Simulation summary

With LDA (VWN), we obtain for La4Sb3As (space group Pm-3m, No. 221) (remark: doubtful: it includes the strain energy of another functional's geometry) a ΔH_mix relative to LaSb (Fm-3m) and LaAs (Fm-3m) of 33.57 meV/atom.